DFT results

When Ba$_{3}$ZnCdSb$_{4}$ (Cm) is calculated with r2SCAN, the formation energy per atom is -0.94 eV/atom.